First-principles data

polar-face SiO2/4H-SiC interface model 4, C atom (bonded to 1 C at 1.57 Å and 3 Si at 1.94 to 1.95 Å; 1.7 Å from the defect's centre; 3.2 Å into the 4H-SiC from the interface at the C face (000-1) of 4H-SiC) at a Si vacancy (charge +1; spin moment 1 μB; 3.9 Å into the 4H-SiC from the interface at the C face (000-1) of 4H-SiC) in a stack / PBEsol ΔSCF on HSE06 geometries (remark: atoms' shifts narrowly missed their lab check; one small model of the interface; atoms move off their sites) / C 1s initial-state shift referenced to the same atom without the defect 1.08 eV / C 1s ΔBE, final-state part (with defect minus without, same atom) -0.09 eV